First-principles data

At the r²SCAN+rVV10 level, a parallel bilayer of WSi2N4 in AbBcBbA BcCaCcB stacking (at +2% biaxial strain, sites lettered from the bottom, anions in capitals) (remark: not checked against measurements) shows an interlayer spacing between the facing atomic planes of 2.989 Å, an electrostatic potential step (vacuum above minus below) of 165.2 mV, an interlayer shear mode of rigid layers of 16.5 cm-1, an interlayer breathing mode of rigid layers of 28.6 cm-1, a mean electrostatic potential at the upper layer's atoms minus the lower's of 161.2 mV and an electron transfer from the lower layer to the upper of -3.38 ×10¹² cm⁻².

According to r²SCAN ΔSCF, the (Zr<sub>Al</sub>–Ca<sub>Al</sub>) defect complex in alpha-Al<sub>2</sub>O<sub>3</sub> (charge 0, atom: Zr with 6 O at 2.02 to 2.08 Å, part of the defect) (remark: such values missed their lab check, which had only other elements) has a core-level Zr 3d binding-energy shift (relative to Zr on Al's site at charge +1) of -0.68 eV, an initial-state part of the Zr 3d shift (relative to Zr on Al's site at charge +1) of -0.70 eV and a final-state (screening) part of the Zr 3d shift (relative to Zr on Al's site at charge +1) of 0.02 eV.

According to HSE06 on r²SCAN geometries, an O atom (bonded to 1 In and 3 Zn; 2.74 Å from the defect) at an O vacancy with one H 3.3 Å away (charge -1; as H on metal; the missing O was bonded to 2 In and 2 Zn; the metals nearest to the vacant site are In at 1.6 Å, Zn at 1.8 Å, Zn at 2.0 Å, Zn at 2.3 Å and Zn at 3.6 Å) in amorphous InGaZnO_x (In/Ga/Zn molar ratio 5/1/6) (remark: such values missed their lab check; a learned potential made the glass; it may ionize in a larger cell; metals trap two of the electrons, and in HSE06 such forms are almost never as stable as charge +1) has a quadrupole coupling C_Q of ¹⁷O of -4.93 MHz.

At the rev-vdW-DF2 level, the reaction Rh(C2H4)2(acac)* → Rh(C2H4)2* + acac* on Rh(111) precovered with 15.9 Zn per nm² (1.57 nm² cell, acac: acetylacetonate) (remark: DFT didn't follow the whole path) shows a Rh-O distance in the transition state (breaking bond) of 2.23 Å, a magnitude of the transition state's imaginary frequency (rigid slab) of 97 cm-1, a net Bader charge on the adsorbate in the transition state of -0.98 e and a zero-point correction to the forward barrier of -0.11 eV.

According to PW6B95-D3(BJ)//ωB97X-D3(BJ), the reactant complex of the gas-phase abstraction MoHCp(CO)3 + CH3 → MoCp(CO)3 + CH4 (S = 1/2) (remark: not checked against measurements) has an enthalpy at 298 K relative to the separated reactants of -4.7 kJ/mol.

According to r²SCAN+rVV10, one H2 molecule in Y<sub>2</sub>Si<sub>2</sub>O<sub>7</sub> (amorphous) (at one cell's bottleneck, in a ring of 3 Y, 3 Si and 6 O atoms, centred 1.97 Å from the nearest atom of the undisturbed glass, closest contact H to O 1.90 Å) (remark: not checked against measurements; a learned potential made the glass) has a barrier to permeation (highest point of the easiest path through the glass, relative to the free gas) of 0.86 eV, a barrier to diffusion (highest point of the easiest path through the glass, relative to the lowest site) of 0.98 eV and a zero-point correction to the barrier to permeation of 0.16 eV.

At the hybrid DFT (HSE06) level, the (Zn<sub>Al</sub>–C<sub>N</sub>) defect complex in AlN (charge -1, spin 1/2, about C3v symmetry, nucleus: Al with 4 N at 1.86 to 1.90 Å, 4.89 Å from the atom with the most spin, mean of 3 alike) shows a quadrupole coupling eQVzz/h of ²⁷Al of -1.75 MHz, a field-gradient asymmetry η of 0.35, a net spin on the atom (in its Voronoi cell) of 0.003 electrons, a net p spin on the atom (in its PAW sphere) of 0.001 electrons and a net d spin on the atom (in its PAW sphere) of 0.001 electrons.

According to DFT (PBEsol), Ti<sub>i</sub> migration in CaF<sub>2</sub> (space group Fm-3m, no. 225) (path: the lowest for long-range travel, charge +2) (remark: the supercell may bias an open shell's anisotropy; not checked against measurements) has a lowest principal value of the saddle's elastic dipole less the ground state's orientation average (positive if it expands the crystal) of 0.1 eV, a middle principal value of the saddle's elastic dipole less the ground state's orientation average (positive if it expands the crystal) of 6.4 eV and a highest principal value of the saddle's elastic dipole less the ground state's orientation average (positive if it expands the crystal) of 12.7 eV.

According to RPBE//r²SCAN+rVV10, the etch step (*Ge)2GeI2 + HI(g) → (*Ge)GeI3 + *GeH (HI breaking the Ge-Ge back bond; once the site has reacted with 1 HI) on Ge(111) whose top-layer Ge atoms each carry one H (1.25 nm² slab cell) (remark: not checked against measurements) has an adsorption energy before reaction (negative if bound) of 0.06 eV and a reaction energy (from the separated reactants to the product) of 0.07 eV.

According to TASK on r²SCAN geometries, InGaZnO4 (R3m) with Sc on 11.1% of the Ga sites (1.4×10²¹ cm⁻³) (crystal with Ga and Zn in separate layers, periodic array of neutral dopants, at the undoped r2SCAN lattice, no spin-orbit coupling) (remark: not checked against measurements) has a mean energy of the Sc d level in the conduction band (above the valence band edge) of 6.00 eV, a bottom of the Sc d level in the conduction band (above the valence band edge) of 5.76 eV, a top of the Sc d level in the conduction band (above the valence band edge) of 6.28 eV, a filling of the Sc d level in the conduction band of 0.0 % and a share on Sc of the Sc d level in the conduction band of 67 %.

At the r²SCAN with HSE06 band edges level, Be on Ta's site in Ta3N5 (space group Cmcm) (on the 8f site with 6 N neighbours at a mean 2.09 Å) (remark: a charge may not be stable) shows a transition level above valence band (+1/-3) of 1.20 eV and a transition level below conduction band (+1/-3) of 1.07 eV.

At the CCSD(T)//ωB97X-D3(BJ) level, the gas-phase ligand exchange MgCp2 + AlCl3 → MgCpCl + AlCpCl2 (remark: not checked against measurements) shows a reaction enthalpy at 298 K of 33.3 kJ/mol.

At the DFT (r2SCAN) level, the (Ta<sub>Zr</sub>–Si<sub>Zr</sub>) defect complex in m-ZrO<sub>2</sub> (defect charge of -1) (remark: such values missed their lab check, which had only other elements) shows an initial-state Zr 3d binding-energy shift from the perfect crystal (one atom 2.8 Å from the defect's centre) of -0.11 eV, an initial-state Zr 3d binding-energy shift from the perfect crystal (one atom 3.8 Å from the defect's centre) of -0.10 eV, an initial-state Zr 3d binding-energy shift from the perfect crystal (one atom 4.3 Å from the defect's centre) of -0.37 eV and an initial-state Zr 3d binding-energy shift from the perfect crystal (one atom 5.0 Å from the defect's centre) of -0.32 eV.

At the PBE0-D3(BJ) on r²SCAN+rVV10 geometries level, the reaction Y-O + HCl → Y-Cl + H-O of one molecule with one Y-O bond in Y<sub>2</sub>O<sub>3</sub> (amorphous) (reacting bond 2.27 Å, picked for a low product, attacked Y CN(O) = 7, leaving O CN(Y) = 4, angles to the bond 93°/123°/133°) (remark: a learned potential made the glass) shows a computed gap of the cell at Γ (before the molecule comes) of 6.05 eV.

According to binary-encounter-Bethe (BEB) theory on G0W0 levels//ωB97X-D3(BJ), gaseous SiMe(NH2)2 (name: diamido(methyl)silicon) (remark: not checked against measurements) has a total electron-impact ionization cross section at 50 eV of 12.2 Å², a total electron-impact ionization cross section at 70 eV of 12.7 Å², a total electron-impact ionization cross section at 100 eV of 12.1 Å², a total electron-impact ionization cross section at 200 eV of 9.46 Å², a total electron-impact ionization cross section at 500 eV of 5.47 Å² and a total electron-impact ionization cross section at 1000 eV of 3.29 Å².

According to r²SCAN+rVV10, a free-standing (101) slab of tetragonal (P42/nmc) HfO<sub>2</sub> with 5 cation layers (indexing cell: 3.6 × 3.6 × 5.2 Å, adsorbate: O (as peroxide), coverage per face: 4 O per 45 Å² cell) (remark: not checked against measurements; it may have no barrier to the lower form; only metastable) has an effective coordination number in cation layer 1 (counted from the surface, mean of both faces) of 7.2, an effective coordination number in cation layer 2 (counted from the surface, mean of both faces) of 6.6 and an effective coordination number in cation layer 3 (counted from the surface, mean of both faces) of 6.8.

At the optB88-vdW//rev-vdW-DF2 level, the reaction SiH<sub>3</sub>Cl* → SiH<sub>2</sub>Cl* + H* on Si-terminated MnP-type RhSi(011) (axes b < a < c) precovered with 12.6 Si per nm² (slab cell with a surface area of 1.58 nm²) (remark: the same calculation in rev-vdW-DF2 missed its lab check on clean surfaces' barriers; the search may have missed a lower arrangement of the layer; it binds differently on the clean surface) shows an energy of the transition state less that on the clean surface, both relative to the gas of 0.45 eV.

At the r²SCAN+rVV10 level, a surface N atom (bonded to 4 Ta, and to Al of the adsorbate; 0.2 Å above the adsorbate-free surface's top heavy atom) beside intact adsorbed AlEt3 on clean (100) facet of the cubic polymorph of TaN (distorted structure) (adsorbed at an areal density of 0.65/nm²) (remark: the thin slab distorts; the surface is metastable, as it has a lower form) shows a shortest bond length N-Ta of 2.15 Å, a longest bond length N-Ta of 2.29 Å and a bond length N-Al (to the adsorbate) of 1.89 Å.

At the DFT (r2SCAN) level, a Zn atom (bonded to 4 O; 3.89 Å from the defect) at an O vacancy (charge 0; the missing O was bonded to 1 In, 1 Ga and 1 Zn; nearest metals Ga at 1.6 Å, Zn at 1.8 Å, In at 2.5 Å, Zn at 3.2 Å and Ga at 3.3 Å) in amorphous InGaZnO_x (In/Ga/Zn molar ratio 1/2/1) (remark: not checked against measurements; a learned potential made the glass; with the core hole its sign may differ) shows an initial-state Zn 1s binding-energy shift (relative to its element's mean in the defect-free film) of 0.01 eV and an initial-state Zn 1s binding-energy shift (relative to the same atom without the defect) of -0.05 eV.

According to DFT (r2SCAN), Cr<sub>Ga</sub> in CuAu-I ordered In<sub>0.5</sub>Ga<sub>0.5</sub>As (space group P-4m2, no. 115) (ordered alloy, lowest-energy configuration for each charge state) (remark: one charge would lose its carrier to a band; not checked against measurements) has a transition level above valence band (0/-1) of 0.45 eV, a pressure coefficient of the transition level's height above the valence band (0/-1) of 13 meV/GPa and a pressure coefficient of the transition level's depth below the conduction band (0/-1) of 83 meV/GPa.

At the DFT (PBEsol) level, the band of the antisymmetric Ru-O stretch of O bonded to four Ru (the higher in wavenumber of 2 such; one mode per cell) at the reacting site after the step RuCp2 → Ru(C5H5)* + C5H5* on Ru(0001) surface with a (2×2) overlayer of O in hcp hollows at 0.25 ML coverage (1.0 nm² per periodic cell) (remark: not checked against measurements; the product may have lower forms) shows an infrared intensity (per cell, field normal to the surface) of 0.2 km/mol.

At the DD-PBE0 level, O interstitial in amorphous In-Zn-O (In:Zn = 5:1) (where at net charge 0 the defect is a peroxide dumbbell, its two O ends bound to In at 2.19/2.20/2.64 Å and 2.13/2.29 Å respectively) (remark: a learned potential made the glass; not checked against measurements, and a related check on crystals missed; a single hole may be bound too weakly; one site in one model; includes a lasting rearrangement of the glass; a lower form of another sort isn't counted) shows an effective correlation energy U of -0.85 eV.

At the r²SCAN molecular dynamics level, one impact of a neutral 25 eV Ar atom on α-quartz SiO2(0001) with 9.7 geminal silanols per nm², after adding 5.6 HF per nm² (incident along the normal, aimed at a point 0.1 Å from the highest Si atom, on a line that passes 0.63 Å from O 3.1 Å above the top and 0.63 Å from H 2.6 Å above the top, slab at 0 K, depths below the host's highest atom, negative above it) (remark: one trajectory, not a mean) shows a distance from the projectile to its nearest atom (at 53.3 fs) of 2.30 Å, a distance from the projectile to its nearest atom (at 121.3 fs) of 2.35 Å, a distance from the projectile to its nearest atom (at 207.9 fs) of 2.92 Å, a distance from the projectile to its nearest atom (at 294.7 fs) of 2.34 Å and a distance from the projectile to its nearest atom (at 412 fs) of 3.20 Å.

According to PBE0-D3(BJ)//ωB97X-D3(BJ), the gas-phase dissociative ionization e⁻ + Mo(CO)5(thf) → Mo(CO)4(thf) + CO⁺ + 2 e⁻ (thf: tetrahydrofuran) (remark: not checked against measurements) has a thermochemical threshold energy at 0 K of 15.52 eV.